DFT results

Calculations on a regular Si-O bond near the interface of SiO2 on Si0.75Ge0.25(001) strained to Si (0.6 Å into the Si0.75Ge0.25 from interface 1, total charge 0, reaction: Si-O + H2O → Si-OH + H-O) with HISS + transition-state theory with a kT/h prefactor (remark: one path at one site in one model; the products have a lower arrangement; not checked against measurements) yield a log10(k_rev/s⁻¹) with zero-point energy correction at 125 °C of 10.3 and a log10(k_rev/s⁻¹) with zero-point energy correction at 400 °C of 11.6. With r2SCAN + transition-state theory with a kT/h prefactor, we obtain for O-vacancy defect near the interface of an amorphous HfO2 film on amorphous In2O3 (0.5 Å into the amorphous In2O3 from interface 2, total charge +1, reaction: H in the O vacancy → the vacancy + H on a nearby anion) (remark: one path at one site in one model; the products have a lower arrangement; not checked against measurements) a log10(k_rev/s⁻¹) with zero-point energy correction at 125 °C of 7.2 and a log10(k_rev/s⁻¹) with zero-point energy correction at 400 °C of 9.8.